First-principles data

| crystal | symmetry | system | functional | remark | result |
|---|---|---|---|---|---|
| cubic Ca₄Po₃Te | #221 | - | DFT-HSE06 | - | Hill shear modulus 22.94 GPa; aggregate Young's modulus Y (VRH) 57.48 GPa; ΔH_mix relative to CaPo (Fm-3m) and CaTe (Fm-3m) 4.007 meV per atom; VRH Poisson's ratio 0.253; longitudinal sound speed in the polycrystalline material 3.542 km s⁻¹; polycrystalline transverse sound velocity 2.037 km s⁻¹ |
| Cd3HgZnS5 | P1 | Cu substituting for Cd (site 1 of 3), 1 in 9 | vdW-DF-C09 | doubtful: it includes the strain energy of another functional's geometry | substitutional energy 1.43 eV |
| Sc3ZnAl2 | P4/mmm | (110) surface, 9.3 Å film | DFT-PBEsol | - | density of states N(E) averaged over approximately EF ± 0.2 eV 0.711 states/eV per atom |
| ScIn2Ga3N6 | P3m1 | - | DFT-PBEsol | - | formation enthalpy -0.51 eV/atom |
| monoclinic SrAuO₂ | #12 | Vac_{Sr}⁰ defect, 24-atom cell, from the pure elements | DFT-HSE06 | doubtful: it includes the strain energy of another functional's geometry | formation energy E_f 8.89 eV |
| orthorhombic ditantalum silicide (Ta₂Si) | #62 | (100) facet, 13.4 Å film | HSE12s | - | density of states N(E) averaged over approximately EF ± 0.2 eV 0.431 states/eV per atom |
| orthorhombic TaNiGe(001) slab | #62 | 14.2 Å film | HSEsol | - | theoretical band gap 0.00 eV |
| hexagonal AuInSn | #186 | Vac_{In}⁰ defect, 24-atom cell | DFT-r2SCAN | - | mean outward displacement of first-shell atoms from the defect site -0.076 Å; maximum host-atom displacement 0.319 Å |
| tetragonal SrCuF₄ | #140 | Cr_{Cu} defect, 1 in 4 | PBEsol+DMFT | - | largest lasting magnetic moment of any d shell in the paramagnetic regime 3.933 μB; largest unscreened (instantaneous) d-shell local moment 3.967 μB |
| Bi₄Sb₂SeTe₈ | - | Se_{Sb}⁰ defect in a sheet, 30-atom cell | PBEsol+D3(BJ) | doubtful | WF 5.00 eV |
| rhombohedral lanthanum aluminate | #167 | Pb_{Al} defect, 25% Pb | DFT-r2SCAN | - | total spin magnetic moment of the cell 1 μB; maximum local spin moment 0.218 μB |
| hexagonal MgLaAg₂(10-10) slab | #194 | 4.2 Å film | DFT-r2SCAN | - | density of states N(E) averaged over approximately EF ± 0.2 eV 0.870 states/eV per atom |
| tetragonal Cd₃SeTe₂ | #115 | - | DD-PBE0 | - | theoretical largest gap near EF 1.273 eV; theoretical occupied-unoccupied gap 1.273 eV |
| BaAuSn | P-6m2 | (11-20) surface, 4.9 Å film | DFT-PBEsol | doubtful | density of states N(E) averaged over approximately EF ± 0.2 eV 0.486 states/eV per atom |
| LaIrAs₂ | - | (11-20) thin film, about 10 Å thick (on the ordered crystal's own axes), with Ce for the outermost La | DFT-PBEsol | - | theoretical band gap 0.00 eV |
| monoclinic Sn₅BiSe₆ | #12 | In_{Sn} defect (site 3 of 3), 1 in 20 | DFT-r2SCAN | doubtful: the cells may differ in a second way, such as a distortion that only some of them made, so their differences needn't come from the stated change | lattice parameter along the a axis 7.397 Å; length of lattice vector b 12.98 Å; unit cell dimension c 7.414 Å; change in average atomic volume 1.115 % |
| orthorhombic WMoSSe₃ | #26 | - | MACE-MPA-0+D3(BJ) (machine-learned potential) | - | V/N 20.0 A^3/atom |
| RhPd | - | (0001) film, about 9 Å thick ({0001} on the underlying hexagonal axes), with Li for the outermost Pd | DFT-r2SCAN | - | WF 3.53 eV |
| PdSe6I2 | P-1 | - | HSE03 | - | theoretical band gap 1.43 eV |
| rhombohedral LaYSeS(11-20) slab | #160 | 8.0 Å film | DFT-r2SCAN | - | average nearest-neighbour interatomic distance 2.769 Å; z_max − z_min of the slab's atomic positions 6.362 Å; smallest interatomic separation 2.619 Å |
| triclinic In₃Ga₄AsSb₆ | #1 | Vac_{Sb}⁰ defect (site 2 of 6), 28-atom cell | DFT-r2SCAN | - | mean outward displacement of first-shell atoms from the defect site -0.360 Å; maximum host-atom displacement 1.046 Å |
| orthorhombic BaGa₂Si₂ | #63 | - | DFT-PBEsol | - | density of states N(E) averaged over approximately EF ± 0.2 eV 0.178 states/eV per atom; Hill shear modulus 34.45 GPa; aggregate Young's modulus Y (VRH) 86.56 GPa; VRH Poisson's ratio 0.256; longitudinal sound speed in the polycrystalline material 4.599 km s⁻¹; polycrystalline transverse sound velocity 2.633 km s⁻¹ |
| monoclinic La₃Ni₈Au | #8 | Vac_{La}⁰ defect (next to 4 La and 12 Ni), 36-atom cell | DFT-r2SCAN | - | density of states N(E) averaged over approximately EF ± 0.4 eV 0.787 states/eV per atom |
| Ti5MoCu2 | I4/mmm | neutral Ti vacancy (next to 4 Cu, 2 Mo and 8 Ti), 32-atom cell, from the pure elements | DFT-PBEsol | - | formation energy E_f 2.04 eV |
| monoclinic ordered PtS₁.₅Se₀.₅ | #11 | ultrathin sheet, 1 layer | rev-vdW-DF2 | - | theoretical minimum direct energy gap 1.636 eV |
| CdZn3S2Se2 | P-4m2 | N substituting for S, 1 in 8 | DFT-HSE06 | - | substitutional energy 4.32 eV |
| monoclinic Pb₅Sn₂Se₇(010) slab | #12 | 13.4 Å film | HISS | - | theoretical minimum direct energy gap 1.238 eV |
| Ca2GeP2 | Cmc21 | (100) surface, 3.8 Å film | PBEsol+D3(BJ) | - | electron affinity χ 1.75 eV |
| orthorhombic Zr₃Ir₂NiZnAl₂ | #38 | - | DFT-PBEsol | - | formation enthalpy -0.76 eV/atom |
| SrGaAlSe4 | P4/nbm | (101) surface, 9.6 Å film | HSE12 | - | theoretical band gap 3.23 eV |
| rhombohedral NiGeO₃ | #148 | - | PET-OMat-S (machine-learned potential) | - | incompressibility 182 GPa |
| rhombohedral ordered Zr₀.₈Ti₀.₂C | #166 | - | OFR2 | - | density of states N(E) averaged over approximately EF ± 0.4 eV 0.161 states/eV per atom |